Simulation summary

Heusler AlPd2Sc / PBEsol, fully quasi-harmonic / fully quasi-harmonic average linear thermal expansivity at 300 K using the PBEsol functional: 14.9 10⁻⁶/K
CeCoGe2 [Cmcm] / PBEsol, fully quasi-harmonic / fully quasi-harmonic average linear thermal expansivity at 300 K using the PBEsol functional: 11.5 10⁻⁶/K